| crystal | space group | system | method | remark | ΔE$_f$ [eV] |
|---|---|---|---|---|---|
| hafnium nitride iodide (HfNI) | - | neutral Hf vacancy ($\mathrm{V_{Hf}}$) in a sheet, under -2% of biaxial strain in its plane, 24-atom cell, from the pure elements | revPBE | doubtful: it includes the strain energy of another functional's geometry | 8.20 |
| PdPtGe | P1 | neutral Pt vacancy (site 2 of 3), 27-atom cell, from the pure elements | DFT-PBEsol | - | 0.90 |
| monoclinic Ge$_3$Si | Cm | neutral Ge vacancy ($\mathrm{V_{Ge}}$) (site 6 of 9), 36-atom cell, Ge-rich | MACE-MPA-0 (machine-learned potential) | - | 2.19 |
| monoclinic Cu$_2$Ga$_2$SSe$_3$ | C2 | neutral Ga vacancy ($\mathrm{V_{Ga}}$), 32-atom cell, from the pure elements | DFT (LDA) | doubtful: it includes the strain energy of another functional's geometry | 2.97 |